First-principles data

Calculations on GeSi2SnTe8 in P3 with MACE-MPA-0 (machine-learned potential) yield an energy of formation of 0.1 eV per atom.
With PBEsol, we obtain for Bi3Sb in R3m (+1.5% biaxial strain in the (0001) plane) a volume of 34 Å³ per atom.
With HSE06@PBE, we obtain for InI in Cmcm a calculated band gap of 1.7 eV.
Calculations on Al2Ni in Fm-3m (on the lattice of Al2Cu) with MACE-MPA-0 (machine-learned potential) yield a bulk modulus of 77 GPa.
With CHGNet 0.3.0+D3(BJ) (machine-learned potential), we obtain for Zr2SnSiO8 in I-4m2 (-1% biaxial strain in the (001) plane) a volume of 12 Å³ per atom.
With r2SCAN, we obtain for C5Ge2Si5 in Cm (pressurized to 4 GPa) (remark: doubtful: the cells may differ in a second way, such as a distortion that only some of them made, so their differences needn't come from the stated change) a change in volume of -8.327 %.
Measurements on unstrained Y2O3 (Ia-3) find a density of 5.01 g/cm³ (298 K). With PBE, we obtain for Y2O3 in R-3c (-0.8% biaxial strain in the (11-20) plane) a lattice constant a of 5.779 Å, a lattice constant c of 15.07 Å, a density of 5.127 g/cm³, a mean distance to the nearest neighbour of 2.235 Å, a shortest distance from O to its first shell of neighbours of 2.235 Å and a longest distance from O to its first shell of neighbours of 2.364 Å.
Calculations on GaInO7Zn4 in P6_3/mmc (+2.4% (0001) biaxial strain, out-of-plane dimension fixed) with MACE-MPA-0 (machine-learned potential) yield an energy relative to the unstrained cell of 12.97 meV/atom and a mean in-plane stress, positive in tension of 6.650 GPa.